Simulation summary

Formula, Space group, Case, Functional, Remark, Result
Cu6GaBi, P-6m2, -0.5% biaxial strain in the (0001) plane, GGA-PBE, -, strain normal to the (0001) plane 0.600 %
In2Cs2Br3Cl3, "Fmm2, orthorhombic", -, SevenNet-0 (machine-learned potential), -, lowest optical phonon at the zone centre (negative if imaginary) -36.74 cm⁻¹
SnV2O6, "R3m, rhombohedral", -, PBE+U, -, volume 15 Å³ per atom
In5GaAsP2Sb3, Pm, +1.8% shear strain between [010] and [001], GGA-PBEsol, -, calculated band gap 0.0 eV
Sn3SiGe2, "Imm2, orthorhombic", -, LDA, -, volume 27 Å³ per atom
NbTaV2O8, "C2/m, monoclinic", "under biaxial strain of +3% in the (100) plane, other dimensions fixed", LDA, -, "density of states within about 0.4 eV of the Fermi level 0.584 states/eV per atom; spin polarisation near the Fermi level 76.13 %; largest spin moment on one atom 1.562 μB; mean in-plane stress, positive in tension 14.16 GPa"
W2Nb5TiC4, "Pm, monoclinic", uniaxial strain ε = +1.6% along [001], GGA-PBE, -, density of states within about 0.4 eV of the Fermi level 0.432 states/eV per atom
CSn3O8, "R3m, rhombohedral", with the lattice vectors of CTi3O8, GGA-PBEsol, -, mean distance to the nearest neighbour 1.629 Å; mean distance from the Sn site to its 4 nearest neighbours 1.858 Å
Sn2Ge2Se3Te3, "Cm, monoclinic", -, LDA, -, mean distance from the Sn site to its 6 nearest neighbours 2.882 Å
AuCu3Sn4, C2/m, -, MS2, doubtful: it includes the strain energy of another functional's geometry, formation energy -0.1 eV per atom
PbBaH4, "P-6m2, hexagonal", -, GGA-PBE, -, calculated band gap 0.0 eV
Pb2Sn3Si, "P3m1, trigonal", with the lattice vectors of Sn3Ge2Si, LDA, -, density of states within about 0.2 eV of the Fermi level 0.071 states/eV per atom
ZnMgSn6O8, -, "2D form, biaxial strain ε_∥ = +2%", HSE, -, calculated band gap 3.5 eV
ZrS2, -, "2D form, uniaxially strained by +1.5% along a shortest lattice vector", GFN1-xTB (tight binding), without LO-TO splitting, highest zone-center phonon 279 cm⁻¹
Al4La, "I4/mmm, tetragonal", -, RPBE, -, density of states within about 0.2 eV of the Fermi level 0.515 states/eV per atom
ThGeSe, I4/mmm, -, PET-MAD-S 1.6 (machine-learned potential), -, volume 24 Å³ per atom